Simulation summary

[SevenNet-0 (machine-learned potential)] K2LaYO4 in P2/m, +1.12% shear strain between [010] and [001]: E_strained − E_unstrained = 0.184 meV/atom, τ = 0.295 GPa
[r²SCAN+rVV10] NiO2F2 in P-1, -1.2% uniaxial strain along [010]: E_strained − E_unstrained = 0.418 meV/atom, stress along the uniaxial loading direction (positive for tension) = -1.042 GPa
[PBEsol] Cd2Hg3Te5 in R3m, -3% biaxial strain in the (0001) plane: E_strained − E_unstrained = 14.76 meV/atom, mean in-plane stress σ∥ (positive = tensile) = -2.316 GPa
[PET-MAD-S 1.6 (machine-learned potential)] B2AsSb in R3m, +2.4% biaxial strain in the (0001) plane, other dimensions held: E_strained − E_unstrained = 16.30 meV/atom, mean in-plane stress σ∥ (positive = tensile) = 6.564 GPa